At the GGA-PBEsol level, TlNa2PSe4 (space group #121) shows a lowest optical phonon at the zone centre (negative if imaginary) of 12.83 cm⁻¹, a mean electronic relative permittivity of 6.269, a long-wavelength refractive index (mean over directions) of 2.504 and a birefringence (extraordinary less ordinary index) of 0.241.